Task: estimate the LAK + Boltzmann transport with a constant mean free path result for tetragonal YSi2 (geometry optimized at the r²SCAN level) (remark: not checked against measurements).
Answer: three-axis-averaged transverse orbital Δρ/ρ(0) at Bℓ = 100 T nm (ℓ the mean free path) 2.2 %, three-axis-averaged transverse orbital Δρ/ρ(0) at Bℓ = 1000 T nm (ℓ the mean free path) 62 %, three-axis-averaged longitudinal orbital magnetoresistance at Bλ = 100 T·nm 1.5 % and three-axis-averaged longitudinal orbital magnetoresistance at Bλ = 1000 T·nm 27 %

Q: What does RPBE ΔSCF on r2SCAN+rVV10 geometries give for a surface Si atom (bonded to 2 Si and 4 Ti, and to Si of the adsorbate; 0.1 Å below the adsorbate-free surface's top heavy atom; one of 2 alike) beside intact adsorbed SiH2Cl2 on bare C54-TiSi2(001) (coverage 0.64 per nm²) (remark: its lab check passed, but had no case like this; the thin slab distorts; the surface is metastable, as it has a lower form; at best metastable, as a reacted form is lower)?
A: The BE(Si 2p3/2) relative to the Fermi edge with single-line experimental calibration is 99.07 eV and the Si 2p3/2 chemical shift referenced to the substrate's own Si 2p3/2 line is -0.01 eV.

Task: estimate the r²SCAN result for a free-standing 0.78 nm thick (001) film of MoSi2 [I4/mmm] (6 atomic layers, Si termination top and bottom, bulk-truncated d_12(Si–Mo) = 1.29 Å, ordered H adatoms (9.7 nm⁻²) on the top face only, 300 K, I ∥ [010]) (remark: not checked against measurements).
Answer: width-normalized ballistic conductance at ΔE_F = -0.2 eV 5.20 G₀/nm, width-normalized ballistic conductance at ΔE_F = -0.1 eV 5.07 G₀/nm, width-normalized ballistic conductance at ΔE_F = +0.1 eV 6.26 G₀/nm and width-normalized ballistic conductance at ΔE_F = +0.2 eV 6.19 G₀/nm

Q: What does PBEsol (partly with r2SCAN force constants) + T-matrix and Boltzmann transport give for tungsten on the carbon site (W_C) in 3C-SiC (1×10²⁰ cm⁻³ defects in the +4 charge state, W displaced on relaxation into an interstitial–vacancy-like pair, without phonon–carrier scattering) (remark: the same calculation in r2SCAN missed its lab check on dopants that give free carriers; the defect's scattering is probably a little low)?
A: The defect contribution to the mean phonon scattering rate at 2 THz is 16 ns⁻¹, the defect contribution to the mean phonon scattering rate at 3 THz is 130 ns⁻¹, the defect contribution to the mean phonon scattering rate at 4 THz is 450 ns⁻¹, the defect contribution to the mean phonon scattering rate at 6 THz is 310 ns⁻¹, the defect contribution to the mean phonon scattering rate at 8 THz is 230 ns⁻¹ and the defect contribution to the mean phonon scattering rate at 12 THz is 260 ns⁻¹.

Q: What does r2SCAN+rVV10 give for free-standing defect-free h-BN monolayer with one Mo adatom, at 6% biaxial tensile strain (at the saddle point for penetration through the sheet)?
A: The perpendicular distance from the mid-plane of the sheet is 0.26 Å, the Bader charge on the Mo atom is 1.03 e, the m_Hirshfeld(Mo) is 0.04 μ_B, the net magnetic moment (spin) is 0 μ_B, the r_min(Mo–N) is 1.95 Å and the r_min(Mo–B) is 1.98 Å.

Q: What does HSE06 on r2SCAN geometries give for an O atom (bonded to 1 In, 1 Ga and 1 Zn; 3.45 Å from the defect) at an O vacancy (charge 0; the missing O was bonded to 2 In, 1 Ga and 1 Zn; nearest metals In at 1.8 Å, In at 1.9 Å, Ga at 2.2 Å, Zn at 2.5 Å and Ga at 3.6 Å) in amorphous indium gallium zinc oxide with an atomic ratio of In:Ga:Zn = 1:3:2 (remark: such values missed their lab check; a learned potential made the glass)?
A: The C_Q (e²qQ/h) of ¹⁷O is 5.04 MHz.

Q: What does r2SCAN+rVV10 give for CH2F2 on hydroxylated α-quartz SiO2(0001) with 9.7 geminal (Q2) silanols per nm² (0.70 intact molecules per nm²)?
A: The distortion energy of the surface on adsorption is 0.03 eV, the adsorbate deformation energy is 0.01 eV, the adsorbate-surface interaction energy E_int at the adsorbed geometry is -0.34 eV, the change in nonlocal dispersion energy on adsorption is -0.13 eV, the ZPE change on adsorption is 0.02 eV and the maximum harmonic frequency of the adsorbate is 3133 cm-1.

Q: What does HSE06 (partly with r2SCAN force constants) + T-matrix and Boltzmann transport give for tantalum at a substitutional site (Ta_Si) in Si (1 × 10²⁰ cm⁻³ neutral defects, each with 1 unpaired spin) (remark: the same calculation in r2SCAN missed its lab check; leaves out scattering by the defect's spin or reorientation; rough, as its electronic state depends on the k-points)?
A: The average phonon-defect scattering rate at 1 THz due to the mass difference only is 1.0 ns⁻¹, the average phonon-defect scattering rate at 1.5 THz due to the mass difference only is 8.8 ns⁻¹, the average phonon-defect scattering rate at 2 THz due to the mass difference only is 86 ns⁻¹, the average phonon-defect scattering rate at 3 THz due to the mass difference only is 180 ns⁻¹, the average phonon-defect scattering rate at 4 THz due to the mass difference only is 78 ns⁻¹ and the average phonon-defect scattering rate at 6 THz due to the mass difference only is 72 ns⁻¹.

Task: estimate the scalar-relativistic ωB97M-V result for an isolated pair of neutral B and I atoms (lowest electronic state found, relative to the separate atoms) (remark: not checked against measurements; the basis may hold a barely bound electron too tightly).
Answer: pair potential V(r) at r = 0.15 Å 8752.4 eV

Q: What does RPBE on rescaled rev-vdW-DF2 geometries give for the Si-terminated NbSi2(10-12) slab with P substituted at one Si site 4.1 Å below the surface (remark: the same calculation in rev-vdW-DF2 missed its lab check on pure metals)?
A: The E_subst for P replacing Si, with μ(P) = E(PH3, gas) − (3/2)E(H2, gas) and μ(Si) = E(solid Si) per atom is -0.02 eV.

Task: estimate the r²SCAN result for C on Al's site in wurtzite AlN [P63mc] (charge +1, C3v symmetry, atom: the defect's C, with 4 N as neighbours).
Answer: ω_E (stiffest axis, all other atoms clamped) 726 cm-1, second-highest vibrational wavenumber from the single-atom partial Hessian (all other atoms frozen) 703 cm-1 and Einstein-oscillator wavenumber ν̃_E for one atom vibrating along its axis of smallest force constant in an otherwise rigid lattice 702 cm-1

Q: What does rev-vdW-DF2 on r2SCAN+rVV10 geometries give for one NH3 molecule in organosilicate glass (SiCOH) with two methyl groups to three Si (modelled as Si27C18O45H54) (remark: not checked against measurements; the glass is a bond-switching model)?
A: The solution energy at the most stable site (relative to the free gas, negative if bound, median of 5 cells) is -0.33 eV.